Simulation summary

ScAl7N8 (Cm), Re on Sc's site, an ordered alloy | DD-RSH-CAM | d<sub>NN</sub>(Re–N) at q = -2 1.83 Å | Δr(Re) from the lattice site, q = -2 0.72 Å
wurtzite gallium mononitride (P6<sub>3</sub>mc), rhenium atom occupying a gallium lattice site (Re<sub>Ga</sub>) | r2SCAN | d<sub>NN</sub>(Re–N) at q = +1 1.93 Å | Δr(Re) from the lattice site, q = +1 0.18 Å | d<sub>NN</sub>(Re–N) at q = 0 2.00 Å | Δr(Re) from the lattice site, q = 0 0.23 Å